Calculated properties

Task: estimate the rev-vdW-DF2//r²SCAN+rVV10 result for the reaction MoCl5 → MoCl5* (between the inhibitors) at a full inhibitor layer of butanal (bound by butanal → C4H7O* + ½ H2; 3.8 per nm²) on clean Ru(0001) (1.57 nm² cell) (remark: not checked against measurements; the top may be a constrained point on the way into the layer).
Answer: transition-state energy (relative to the separated reactants) -0.96 eV

Q: What does ωB97M-V//ωB97X-D3(BJ) give for the gas-phase dissociation AlF3(C2H4)⁺ (in loosely held pieces) → AlF2(C2H4)⁺ + F (remark: not checked against measurements)?
A: The dissociation energy at 0 K is 3.06 eV.

Task: estimate the DFT-HSE06 result for copper replacing gallium (Cu_Ga) in monoclinic gallium sesquioxide (charge -1, spin 1/2, on the Ga site with 6 O at a mean 2.00 Å, about C1 symmetry, nucleus: O with 2 Ga at 1.80 to 1.88 Å and 1 Cu at 2.08 Å, 2.08 Å from the atom with the most spin).
Answer: isotropic ¹⁷O hyperfine coupling a -9.77 MHz, axial ¹⁷O hyperfine coupling b (A∥ = a + 2b) -4.16 MHz, quadrupole coupling eQVzz/h of ¹⁷O -4.66 MHz, field-gradient asymmetry η 0.82, net spin on the atom (in its Voronoi cell) 0.017 electrons and net s spin on the atom (in its PAW sphere) 0.001 electrons

Q: What does optB88-vdW//r²SCAN+rVV10 give for the reaction Hf(NMe2)4 → Hf(NMe2)3* + NMe2* (Hf(NMe2)4 = tetrakis(dimethylamido)hafnium) at a full inhibitor layer of bis(dimethylamino)dimethylsilane (bound by SiMe2(NMe2)2 → SiC4H12N* + C2H6N*; 1.3 per nm²) on clean (001) surface of C54-TiSi2 (1.57 nm² cell) (remark: not checked against measurements; the inhibitors move aside, over an unknown barrier; the slab has a lower form)?
A: The transition-state energy (relative to the separated reactants) is 2.37 eV, the activation barrier (from the adsorbed state) is 3.26 eV and the shift of the transition-state energy by the inhibitor (inhibited less uninhibited surface, each at its best site) is 5.07 eV.

Task: estimate the one-shot HSE06 on r²SCAN+rVV10 orbitals and geometries result for a free-standing (101) film of 8 cation layers cut from polar orthorhombic (Pca21) ZrO2 (polar axis c, with 3 NH3 taken up on each face per 37 Å² cell) (remark: not checked against measurements; includes the effect of the field from its faces' net charge; it may have no barrier to the lower form; only metastable).
Answer: excess energy per surface area (mean of both faces, relative to the crystal and free NH3 at 0 K) 0.684 J/m², energy relative to the bulk monoclinic (P21/c) phase and free NH3 at 0 K 260.4 meV per cation and energy change from the bare film (per NH3 taken up, negative if favorable) -0.845 eV

Task: estimate the LAK on r²SCAN geometries result for an O atom (bonded to 4 In; to 3 In and 1 Zn without the defect; 2.50 Å from the defect) at interstitial H (charge -1; as H on metal; nearest metals Zn at 1.7 Å, In at 2.3 Å, In at 2.4 Å, In at 2.5 Å and In at 3.0 Å) in amorphous multicomponent oxide with In, Ga and Zn cations in a mole ratio of 4:1:1 (remark: such values missed their lab check; a learned potential made the glass; usually not the lowest form at this charge; includes a lasting rearrangement of the glass).
Answer: quadrupole coupling C_Q of ¹⁷O -1.53 MHz

Task: estimate the r²SCAN+rVV10 result for one Sb atom on free-standing monolayer 1H-MoS2 with two neighbouring empty S columns (remark: this method missed its lab check).
Answer: binding energy (at its deepest site, against the free atom, positive if bound) 3.29 eV, energy relative to the free atom (at the transition state for passing through) -0.63 eV, energy relative to bulk Sb (at its deepest site) -0.50 eV, energy relative to bulk Sb (at the transition state for passing through) 2.16 eV, energy relative to an adatom on the pristine sheet (at its deepest site) -3.01 eV and energy relative to an adatom on the pristine sheet (at the transition state for passing through) -0.36 eV

Task: estimate the harmonic transition-state theory on rev-vdW-DF2 result for the reaction TiH(CH3)Cl2(a) → Ti(CH3)Cl2(a) + H(a) on Al-terminated γ-TiAl(110) (remark: this method missed its lab check on barriers).
Answer: log10 of the forward rate constant in s⁻¹ (200 °C) 8.9, log10 of the forward rate constant in s⁻¹ (300 °C) 9.8, log10 of the forward rate constant in s⁻¹ (400 °C) 10.4 and log10 of the backward rate constant in s⁻¹ (300 °C, per site at unit coverages) 9.2

Task: estimate the rev-vdW-DF2 on r²SCAN+rVV10 geometries result for one H2 molecule in amorphous AlN (at one cell's bottleneck, in a ring of 3 Al and 3 N atoms, centred 1.78 Å from the nearest atom of the undisturbed glass, closest contact H to Al 1.76 Å) (remark: not checked against measurements; a learned potential made the glass; for the intact gas, which may also react with the glass).
Answer: barrier to permeation (highest point of the easiest path through the glass, relative to the free gas) 3.87 eV and barrier to diffusion (highest point of the easiest path through the glass, relative to the lowest site) 3.69 eV

Task: estimate the transition-state theory with Eckart tunneling on PBE0-D3(BJ)//ωB97X-D3(BJ) result for the gas-phase abstraction SiH(CH3)3 + O → SiH(CH2)(CH3)2 + OH.
Answer: log10 of the rate constant in cm³ molecule⁻¹ s⁻¹ (100 °C, high-pressure limit) -11.9, log10 of the rate constant in cm³ molecule⁻¹ s⁻¹ (200 °C, high-pressure limit) -11.9, log10 of the rate constant in cm³ molecule⁻¹ s⁻¹ (300 °C, high-pressure limit) -11.8 and log10 of the rate constant in cm³ molecule⁻¹ s⁻¹ (400 °C, high-pressure limit) -11.7

Q: What does rev-vdW-DF2 give for Sb substituting for one Al atom at a depth of 2.2 Å in Al/Rh-terminated RhAl(110)?
A: The height of Sb above the clean surface's top atoms is -2.11 Å, the displacement of Sb from the lattice site is 0.08 Å, the distance from Sb to the nearest Rh is 2.54 Å, the distance from Sb to the nearest Al is 3.04 Å, the Bader charge of Sb is 0.65 e and the largest displacement of a host atom is 0.21 Å.

Task: estimate the TASK result for interstitial H near SiO2 on polar GaN faces (4.8 Å into the GaN from interface 2, the N face, (000-1), of GaN against SiO2, bonded to 1 N at charge +1, bonded to 3 Ga at charge -1) (remark: one site in one model; a metastable level in HSE06; the same calculation in HSE06 missed its lab check).
Answer: transition level above valence band of GaN (0/-1) 1.27 eV